DFT results

Task: estimate the r2SCAN+D3(BJ)-ATM+SOC result for Mg4PdCu [No. 97].
Answer: calculated bandgap energy 0.00 eV

Task: estimate the SCAN result for GeSn9 [R3m] (+1.5% biaxial strain in the (0001) plane).
Answer: D(E) averaged from about 0.2 eV below to about 0.2 eV above EF 0.091 states/eV per atom

Q: What does PET-OMat-S (machine-learned potential) give for BaPtSO6 [No. 149]?
A: The VRH shear modulus G is 43.16 GPa, the VRH-averaged elastic modulus E is 114.2 GPa, the elastic modulus C11 is 216.8 GPa, the elastic modulus C12 is 109.8 GPa, the elastic modulus C13 is 56.43 GPa and the elastic modulus C33 is 135.8 GPa.

Q: What does DFT (PBEsol) give for ordered Mg0.5Zn0.5Sc [No. 99]?
A: The elastic modulus C13 is 44.98 GPa, the elastic modulus C33 is 96.03 GPa, the elastic modulus C44 is 58.30 GPa, the directionally averaged bare plasma frequency is 3.740 eV, the intraband plasma energy for polarisation parallel to the basal plane is 4.182 eV and the Drude plasma energy ħω_p along the c axis is 2.642 eV.

Task: estimate the mBEEF result for Ca2La4Pd3Pt3 [No. 139] (remark: doubtful: it includes the strain energy of another functional's geometry).
Answer: energy relative to the composition-weighted average of CaLa2Pd3 and CaLa2Pt3 in their P4/mmm forms -10.29 meV/atom

Task: estimate the r2SCAN+SOC result for GaAl2BAs4 [No. 160].
Answer: calculated bandgap energy 0.36 eV

Q: What does PET-OMat-S (machine-learned potential) give for Ge2Si [P3m1] (-2.25% biaxial strain in the (0001) plane)?
A: The V/N is 21.7 Å^3/atom.

Task: estimate the r2SCAN+rVV10 result for Mo2SnS6 [No. 164].
Answer: V/N 19.5 Å^3/atom

Q: What does HSE06 hybrid DFT give for ordered PbS0.125Se0.375Te0.5 [No. 166] (remark: doubtful: it includes the strain energy of another functional's geometry)?
A: The E_f is -0.52 eV/atom.

Q: What does DFT (PBEsol) give for β-cristobalite SiO2 [I-42d]?
A: The E_f is -2.87 eV/atom.
In experiments on SiO2 (alpha quartz, P3121), the formation enthalpy is -910.94 kJ/mol.

Task: estimate the PET-MAD-S 1.6 (machine-learned potential) result for Cu3AsSe3S [No. 160] (pressurized to 2 GPa).
Answer: V/N 20.0 Å^3/atom

Task: estimate the r2SCAN+D3(BJ)-ATM result for ordered Hf0.5Zr0.25Ti0.25O2 [No. 35].
Answer: static dielectric constant κ 56.9